{"compound": "In4Se3S3", "space_group": "I-4m2", "system": "interstitial Ag", "method": "r2SCAN+rVV10", "remark": "may include the filling of a band", "single-atom silver binding energy in the host [eV]": 0.10}
{"compound": "lithium cadmium vanadium selenide Li3Cd20VSe24", "space_group": "R3", "system": "interstitial Ag", "method": "r2SCAN+rVV10", "single-atom silver binding energy in the host [eV]": 0.16, "relaxation volume Ω_rel of an interstitial silver atom [Å³]": 5.8, "Δμ_tot of the cell upon incorporation of a single Ag atom [Bohr magnetons]": 1}
{"compound": "magnesium tin selenide Mg30SnSe32", "space_group": "Pm-3m", "system": "interstitial Ag", "method": "r2SCAN+rVV10", "remark": "may include the filling of a band", "single-atom silver binding energy in the host [eV]": 0.32}
{"compound": "Cd14GeTe16", "space_group": "P-42m", "system": "interstitial Ag", "method": "r2SCAN+rVV10", "remark": "may include the filling of a band", "single-atom silver binding energy in the host [eV]": -0.33}
{"compound": "Cd30SnSe16S16", "space_group": "Cm", "system": "interstitial Ag", "method": "r2SCAN+rVV10", "remark": "may include the filling of a band", "single-atom silver binding energy in the host [eV]": 0.04}
{"compound": "defect chalcopyrite HgIn2Te4", "system": "interstitial Ag", "method": "r2SCAN+rVV10", "remark": "may include the filling of a band", "single-atom silver binding energy in the host [eV]": -0.89}
{"compound": "In4HfSe2S6", "space_group": "R3m", "system": "interstitial Ag", "method": "r2SCAN+rVV10", "remark": "may include the filling of a band", "single-atom silver binding energy in the host [eV]": -0.39}
{"compound": "In4ZrSe2S6", "space_group": "R3m", "system": "interstitial Ag", "method": "r2SCAN+rVV10", "remark": "may include the filling of a band", "single-atom silver binding energy in the host [eV]": -0.34}